With HSEsol, we obtain for Ba24AuIn16P31 (space group P1, triclinic) an enthalpy of formation of -0.94 eV per atom.